compound  space group  functional  remark  theoretical bandgap [eV]
BaHo2ZnO5  Pnma  HSE  4f levels left out  4.68
LaCo₂BC  Cmcm  HSE  -  0.00
HfRuZn₄  F-43m  HSE  -  0.63
CaLaCuFeO₆  Pc  HSE  -  0.00
Cs2AgYbCl6  Fm-3m  HSE  -  2.59
PdBiSb  P4/nmm  HSE  -  0.00
FrSnSb  P63mc  HSE  -  0.42
C₃H₆N₈O  P2₁/c  HSE  -  4.35
RbCeBr₅  C2/c  HSE  -  2.30
CoMn₂O₄ (cobalt manganite)  P4₁  r2SCAN+U  -  1.00
CoNi  R-3m  r²SCAN  -  0.00
KPdScCl₆  P312  HSE  -  2.69